We ran PBEsol on a (10-10)-oriented surface of intermetallic Mg3Y3Pd2Au (P-62m) (12.9 Å thick layer) and found that its work function Φ is 3.28 eV.
We ran HISS on a (001)-oriented surface of intermetallic TiTa5W6 (Immm) (20.3 Å thick layer) and found that its work function Φ is 5.14 eV.
We ran HSE06 on the (010) surface of CaAgGe2 (P21/m) (8.5 Å film) and found that its work function Φ is 4.06 eV.
We ran r2SCAN+D3(BJ) on a (110)-oriented surface of intermetallic Ti2NbZn3 (P4/mmm) (7.9 Å thick layer) and found that its work function Φ is 4.05 eV.
We ran HISS on a (100)-oriented surface of barium rhodium gallium arsenide BaRh2GaAs (I4mm) (8.4 Å thick layer) and found that its work function Φ is 3.87 eV.
We ran SOGGA on a (110)-oriented surface of intermetallic Ti3Mo (Imma) (9.0 Å thick layer) and found that its work function Φ is 4.41 eV.
We ran PBEsol on a (010)-oriented surface of intermetallic NbPd2 (Immm) (9.8 Å thick layer) and found that its work function Φ is 4.50 eV.
We ran HSE06 on a (100)-oriented surface of intermetallic Hf2Au3 (P4/nmm) (3.5 Å thick layer) and found that its work function Φ is 4.10 eV.
When the (100) surface of TiAlN (I-4m2) (4.2 Å film) is calculated with HSE06, the work function Φ is 3.28 eV.
We ran HSE06 on a (11-20)-oriented surface of HfNbCN (P3m1) (7.8 Å thick layer) and found that its work function Φ is 4.01 eV.
We ran MGGAC on a (100)-oriented surface of intermetallic HfZrGa2 (I-4m2) (9.6 Å thick layer) and found that its work function Φ is 4.10 eV.
We ran r2SCAN on a (100)-oriented surface of cerium platinum silicide CePtSi (I4_1md) (10.2 Å thick layer) and found that its work function Φ is 3.58 eV.
We ran OFR2 on a (100)-oriented surface of intermetallic Zr3NbBi (C2/m) (10.9 Å thick layer) and found that its work function Φ is 3.53 eV.
When a (001)-oriented surface of intermetallic PdAu2Cu2Zn2 (C2/m) (18.8 Å thick layer) is calculated with vdW-DF3-opt2, the work function Φ is 4.93 eV.
We ran HISS on a (11-20)-oriented surface of Sc2PAs (R-3m) (5.6 Å thick layer) and found that its work function Φ is 4.27 eV.
We ran PBEsol on the (010) surface of La2NiAgZn (P21/m) (6.7 Å film) and found that its work function Φ is 3.24 eV.
When a (110)-oriented surface of intermetallic Mg3Au4Zn (P4/mmm) (4.6 Å thick layer) is calculated with r2SCAN+SOC, the work function Φ is 4.10 eV.
When the (100) surface of ScGeTe (P4/nmm) (5.7 Å film) is calculated with r2SCAN, the work function Φ is 4.37 eV.
We ran SOGGA on a (010)-oriented surface of intermetallic Au2ZnAl2 (Pmmn) (8.7 Å thick layer) and found that its work function Φ is 4.47 eV.
We ran HSE06 on the (010) surface of HfZr2Rh2NiAl3 (Amm2) (18.2 Å film) and found that its work function Φ is 3.70 eV.
We ran PBEsol on the (11-20) surface of Cr2RhN (R3m) (8.0 Å film) and found that its work function Φ is 4.49 eV.
When a (10-11)-oriented surface of intermetallic Au2Sn3 (R-3c) (11.7 Å thick layer) is calculated with HISS, the work function Φ is 4.56 eV.
We ran HSE06 on a (001)-oriented surface of calcium rhodium phosphide CaRhP (P2_13) (9.2 Å thick layer) and found that its work function Φ is 3.87 eV.
We ran PBEsol+D3 on a (101)-oriented surface of body-centered tetragonal elemental gallium (9.5 Å thick layer) and found that its work function Φ is 4.12 eV. In experiments on Ga (Cmce), the work function is 4.12 eV (photoelectric).